crystal, case, theory, remark, γ_surf (mean of both faces) [J/m2], energy measured from that of the bulk P21/c monoclinic structure [meV per cation], unsigned vacuum potential jump ΔV_vac between opposite faces [eV]
a free-standing (010) film of 4 cation layers cut from antipolar orthorhombic (Pbca) Hf0.5Zr0.5O2, "indexed on a 10.0 × 5.2 × 5.1 Å cell, Hf and Zr in alternate planes, bare", LDA on r2SCAN+rVV10 geometries, not checked against measurements; it may have no barrier to the lower form; only metastable, 1.87, 767.7, 0.00